Computed values

compound; system; method; remark; min E_seg vs. substitutional solute in bulk WSi2 (E_seg < 0: segregation favored) [eV]
Si-site W at the symmetric tilt grain boundary with (103) boundary plane and [010] tilt axis in C11b WSi2; areal concentration: one antisite defect in every 1.00 nm²; r2SCAN meta-GGA; not checked against measurements; -1.96